{"compound": "a-HfO2 with a surface OH coverage of 6.7 per nm²", "system": "reaction Ru(tmm)(CO)3 → Ru(tmm)(CO)2* + CO (Ru(tmm)(CO)3 = tricarbonyl(trimethylenemethane)ruthenium) at a full inhibitor layer of bis(dimethylamino)dimethylsilane (bound by SiMe2(NMe2)2 + H* → SiC4H12N* + C2H7N; 1.7 per nm²), 1.19 nm² cell", "method": "r2SCAN+rVV10", "remark": "one patch of a glass that a learned potential made", "Bader charge of the reacting O atom at the transition state [e]": -1.30, "Bader charge of the reacting Ru atom at the transition state [e]": 0.83, "Bader charge of the reacting C atom at the transition state [e]": 1.17}
{"compound": "a-SiO2 with a surface OH coverage of 4.1 per nm²", "system": "reaction O-[C5H13O2Si]* + HfI4 → O-HfI3* + [C5H13O2Si]I at a full inhibitor layer of trimethoxy(propyl)silane (bound by Si(nPr)(OMe)3 + H* → SiC5H13O2* + CH4O; 2.8 per nm²), less one molecule per cell,, 1.45 nm² cell", "method": "r2SCAN+rVV10", "remark": "one patch of a glass that a learned potential made; the slab has a lower form", "Bader charge of the reacting O atom at the transition state [e]": -1.62, "Bader charge of the reacting Si atom at the transition state [e]": 2.92, "Bader charge of the reacting Hf atom at the transition state [e]": 2.28, "Bader charge of the reacting I atom at the transition state [e]": -0.57}
{"compound": "bare a-Al2O3", "system": "reaction SiMe3(NMe2) → SiMe3* + NMe2* (SiMe3(NMe2) = (dimethylamino)trimethylsilane), 1.11 nm² cell", "method": "r2SCAN+rVV10", "remark": "one patch of a glass that a learned potential made", "Bader charge of the reacting O atom at the transition state [e]": -1.70, "Bader charge of the reacting Al atom at the transition state [e]": 2.56, "Bader charge of the reacting Si atom at the transition state [e]": 2.99, "Bader charge of the reacting N atom at the transition state [e]": -1.51}
{"compound": "non-crystalline Si3N4 with 4.3 surface NH2 and 4.3 surface NH per square nanometer", "system": "reaction [CHO2]* + Mo(CO)6 → [CHO2]Mo(CO)5* + CO at a full inhibitor layer of HCOOH (bound by HCOOH + NH2* → CHO2* + NH3; 4.3 per nm²), 1.16 nm² cell", "method": "r2SCAN+rVV10", "remark": "an unconfirmed saddle; one patch of a glass that a learned potential made; the slab has a lower form", "Bader charge of the reacting O atom at the transition state [e]": -1.23, "Bader charge of the reacting Mo atom at the transition state [e]": 1.46, "Bader charge of the reacting C atom at the transition state [e]": 1.14}
{"compound": "amorphous Ta2O5 with 4.7 OH per nm²", "system": "reaction Ru(tmm)(CO)3 → Ru(tmm)(CO)2* + CO (Ru(tmm)(CO)3 = tricarbonyl(trimethylenemethane)ruthenium) at a full inhibitor layer of acetylacetone (enol) (bound by Hacac + OH* → C5H7O2* + H2O; 3.1 per nm²), 1.27 nm² cell", "method": "r2SCAN+rVV10", "remark": "an unconfirmed saddle; one patch of a glass that a learned potential made; the slab has a lower form", "Bader charge of the reacting O atom at the transition state [e]": -1.23, "Bader charge of the reacting Ru atom at the transition state [e]": 0.87, "Bader charge of the reacting C atom at the transition state [e]": 1.18}
{"compound": "a-TiO2 with a surface OH coverage of 4.1 per nm²", "system": "reaction TiCl4 → TiCl3* + Cl*, 1.46 nm² cell", "method": "r2SCAN+rVV10", "remark": "one patch of a glass that a learned potential made", "Bader charge of the reacting O atom at the transition state [e]": -1.21, "Bader charge of the reacting Cl atom at the transition state [e]": -0.58}
{"compound": "a-InGaZnO4 with a surface OH coverage of 6.9 per nm²", "system": "reaction Ru(tmm)(CO)3 → Ru(tmm)(CO)2* + CO (Ru(tmm)(CO)3 = tricarbonyl(trimethylenemethane)ruthenium), 1.16 nm² cell", "method": "r2SCAN+rVV10", "remark": "one patch of a glass that a learned potential made; the slab has a lower form", "Bader charge of the reacting O atom at the transition state [e]": -1.24, "Bader charge of the reacting Ru atom at the transition state [e]": 0.88, "Bader charge of the reacting C atom at the transition state [e]": 1.13}
{"compound": "hydroxylated wurtzite ZnO(0001), with 5.6 bridging OH per nm²", "system": "etch step *Zn + *OH + HF(g) → *Zn-F + H2O(g) (HF turning OH into H2O), 1.08 nm² cell", "method": "r2SCAN+rVV10", "remark": "the polar slab has an unscreened field; the saddle covers only a later part of the step", "Bader charge of the reacting O atom at the transition state [e]": -1.25, "Bader charge of the reacting F atom at the transition state [e]": -0.81, "Bader charge of the reacting H atom at the transition state [e]": 0.67}
{"compound": "Cu2O(100) with 5.6×10¹⁴ cm⁻² bridging OH (copper native oxide model)", "system": "reaction O-[C6H11]* + HfCl4 → O-HfCl3* + [C6H11]Cl at a full inhibitor layer of 3-hexyne (bound by hexyne + H* → C6H11*; 2.8 per nm²), less one molecule per cell,, 1.43 nm² cell", "method": "r2SCAN+rVV10", "remark": "a surface atom is drawn up, over an unknown barrier; an unconfirmed saddle; other bonds change too", "Bader charge of the reacting O atom at the transition state [e]": -1.12, "Bader charge of the reacting C atom at the transition state [e]": 0.18, "Bader charge of the reacting Hf atom at the transition state [e]": 2.41, "Bader charge of the reacting Cl atom at the transition state [e]": -0.17}
{"compound": "clean Mo(110)", "system": "reaction MoO2Cl2 → MoOCl2* + O* (dissociative adsorption), 1.12 nm² cell", "method": "r2SCAN+rVV10", "remark": "other bonds change too", "Bader charge of the reacting O atom at the transition state [e]": -1.10}
{"compound": "clean (100) surface of TiN", "system": "reaction [C5H7O2]* + Mo(C6H6)2 → [C5H7O2]Mo(C6H6)* + C6H6 at a full inhibitor layer of acetylacetone (enol) (bound by Hacac → C5H7O2* + ½ H2; 3.4 per nm²), 1.78 nm² cell", "method": "r2SCAN+rVV10", "remark": "a spectator ligand has slipped on or left its metal; an unconfirmed saddle", "Bader charge of the reacting O atom at the transition state [e]": -1.18, "Bader charge of the reacting Mo atom at the transition state [e]": 1.37}
{"compound": "clean C54-TiSi2(001) surface", "system": "reaction [C4H10O3P]* + Ru(tmm)(CO)3 → [C4H10O3P]Ru(tmm)(CO)2* + CO (Ru(tmm)(CO)3 = tricarbonyl(trimethylenemethane)ruthenium) at a full inhibitor layer of butylphosphonic acid (bound by BuPO3H2 → PC4H10O3* + H*; 3.8 per nm²), less one molecule per cell,, 1.57 nm² cell", "method": "r2SCAN+rVV10", "remark": "an unconfirmed saddle; the slab has a lower form", "Bader charge of the reacting O atom at the transition state [e]": -1.48, "Bader charge of the reacting Ru atom at the transition state [e]": 0.89, "Bader charge of the reacting C atom at the transition state [e]": 1.16}
{"compound": "hydroxylated m-ZrO2(-111) surface (4.5 bridging OH/nm²)", "system": "reaction O-H* + hexyne → O-(hexyne·H)* (hexyne = 3-hexyne), 1.33 nm² cell", "method": "r2SCAN+rVV10", "Bader charge of the reacting O atom at the transition state [e]": -1.26, "Bader charge of the reacting C atom at the transition state [e]": -0.33}
{"compound": "NH2/OH/NH-terminated amorphous Si2N2O (1.7, 3.4 and 3.4 groups/nm², respectively)", "system": "reaction O-H* + HfCp(NMe2)3 → O-Hf(NMe2)3* + CpH (HfCp(NMe2)3 = (cyclopentadienyl)tris(dimethylamido)hafnium), 1.18 nm² cell", "method": "r2SCAN+rVV10", "remark": "one patch of a glass that a learned potential made; the slab has a lower form", "Bader charge of the reacting O atom at the transition state [e]": -1.52, "Bader charge of the reacting H atom at the transition state [e]": 0.41, "Bader charge of the reacting Hf atom at the transition state [e]": 2.44}
{"compound": "model native oxide of W: a-WO3, 4.1 OH nm⁻²", "system": "reaction O-H* + MoCl5 → O-MoCl4* + HCl at a full inhibitor layer of butylphosphonic acid (bound by BuPO3H2 + OH* → PC4H10O3* + H2O; 1.4 per nm²), less one molecule per cell,, 1.46 nm² cell", "method": "r2SCAN+rVV10", "remark": "one patch of a glass that a learned potential made", "Bader charge of the reacting O atom at the transition state [e]": -1.15, "Bader charge of the reacting H atom at the transition state [e]": 0.50, "Bader charge of the reacting Mo atom at the transition state [e]": 2.19, "Bader charge of the reacting Cl atom at the transition state [e]": -0.48}